DFT results

## Nb2IrAu [P4/mmm, tetragonal]
r²SCAN results
bulk modulus K: 223 GPa

## La6N5S [C2/m, monoclinic]
r²SCAN results
bulk modulus K: 118 GPa

## C15H14BrNO4 [P1, triclinic]
r²SCAN+rVV10 results
bulk modulus K: 13 GPa

## Ba2MnPd3As4 [P-4m2]
r²SCAN results
bulk modulus K: 77 GPa